Simulation summary

wurtzite gallium mononitride, Cu on the Ga site (CuGa), charge -1, spin 1/2, about Cs symmetry, nucleus: Ga with 4 N at 1.90 to 1.96 Å, 3.17 Å from the atom with the most spin, mean of 2 alike
functional: r2SCAN on HSE06 geometries
remark: the isotropic part lacks core polarization; in a test radical the isotropic part was over 25% off the all-electron value
gallium-69 contact hyperfine constant: -9.13 MHz
b(⁶⁹Ga) (axial hf term, A∥ = a + 2b): 0.51 MHz